Calculated properties

C5Ge2Si6Sn [No. 160] by rev-vdW-DF2 → volume 14.3 Å³/atom
O5VW [No. 25] by PET-OMat-S (machine-learned potential) → volume 13.3 Å³/atom